First-principles data

According to PET-MAD-S 1.6 (machine-learned potential), Ga4Al2Sb2PN3 in Pm has a bulk modulus of 78 GPa.